RPBE gives Ti diffusion along the Σ13 (31-40)[0001] symmetric tilt grain boundary in hcp Ru (remark: the same calculation in r2SCAN missed its lab check; may depend on the cell's width) an activation energy in the easiest direction minus the bulk's of -1.74 eV and an activation energy in the easiest direction minus the bulk's, plus the segregation energy of -2.53 eV.